Computed values

AlGaN2 (0001) contacted by RhGa
functional: r2SCAN with HSE06 band edges
remark: this method failed its lab check
electron barrier: 1.40 eV
hole barrier: 2.78 eV